DFT results

Crystal, Space group, Functional, Effective hole mass along a direction tilted 11° from the normal to the b–c plane [m₀], Hole effective mass along the b axis [m₀], Effective mass of holes at 11° to the c-axis [m₀]
Mg2MnS8Sc3, #12, r2SCAN, 0.86, 2.1, 2.9